Calculated properties

formula  system  theory  remark  shortest non-bonded adsorbate O to surface Mo distance [Å]  maximum change in C–C bond length upon adsorption [Å]  largest change in d(C–O) from the free to the adsorbed molecule [Å]  largest change in d(C–H) from the free to the adsorbed molecule [Å]
MeCHO adsorbed on bare α-MoO3(010)  molecular adsorbate, areal density 0.77 nm⁻²  r2SCAN+rVV10  at best metastable, as a reacted form is lower in r2SCAN+rVV10  3.20  -0.009  0.007  -0.005